DFT-r2SCAN gives S-for-Cu substitution at the (211) twin boundary in θ-CuAl2 (solute on the Cu site 3.5 Å away from the interface plane, boundary area of 0.74 nm² per solute atom) (remark: not checked against measurements) a segregation energy from its most stable form, off the lattice sites beside an empty Cu site, in bulk CuAl2 (negative if bound) of 0.52 eV.